According to r2SCAN, monoclinic Rb2Pd2Pt (space group C2/m) has a total magnetic moment per atom of 0.00 Bohr magnetons per atom.
At the r2SCAN level, hexagonal RaPtP (space group P-6m2) shows a total magnetic moment per atom of 0.00 Bohr magnetons per atom.
At the rev-vdW-DF2 level, Sc2NBr2 (space group R-3m) shows a total magnetic moment per atom of 0.00 Bohr magnetons per atom.
At the r2SCAN+rVV10 level, orthorhombic Cs2Ag2ZrTe4 (space group C222) shows a total magnetic moment per atom of 0.00 Bohr magnetons per atom.
At the r2SCAN+rVV10 level, trigonal NaYPo2 (space group P-3m1) shows a total magnetic moment per atom of 0.00 Bohr magnetons per atom.
At the r2SCAN level, Sr2Sm8S9F10 (space group I-4m2) (remark: 4f moments left out) shows a total magnetic moment per atom of 0.00 Bohr magnetons per atom.
According to r2SCAN+rVV10, rhombohedral BaSrTe2 (space group R-3m) has a total magnetic moment per atom of 0.00 Bohr magnetons per atom.
At the r2SCAN level, cubic RaPdP (space group P2_13) shows a total magnetic moment per atom of 0.00 Bohr magnetons per atom.
At the r2SCAN+rVV10 level, trigonal Na2Eu2Ir (space group P-3m1) (remark: the magnetic order is undecided) shows a total magnetic moment per atom of 0.00 Bohr magnetons per atom.
According to rev-vdW-DF2, triclinic Pb6PtI14 (space group P-1) has a total magnetic moment per atom of 0.00 Bohr magnetons per atom.
At the r2SCAN level, orthorhombic barium monosilicide (BaSi) (space group Pnma) shows a total magnetic moment per atom of 0.00 Bohr magnetons per atom.
According to r2SCAN, Pr2Ni2Sn (space group Immm) (remark: 4f moments left out) has a total magnetic moment per atom of 0.00 Bohr magnetons per atom.